Computed values

MnAl (space group Pm-3m, no. 221), under uniaxial strain of +0.75% in the [111] direction by DFT (LDA) => atomic volume 11.9 Å³/atom